DFT results

r²SCAN+U run on tetragonal spinel CdMn₂O₄ finished: magnetization = 0.00 T, lowest energy among non-FM spin configurations, referenced to FM = -36 meV per magnetic atom